Calculations on PdSi3Zr3 in C2/m (ε_biax = +3% in the (001) plane) with PBEsol yield a density of states within about 0.4 eV of the Fermi energy of 0.468 states/eV per atom, an E_strain of 26.59 meV per atom and a direction-averaged in-plane stress σip (positive for tension) of 8.006 GPa.
With WC, we obtain for Zr5S8 in R-3m a density of states within about 0.4 eV of the Fermi energy of 0.377 states/eV per atom.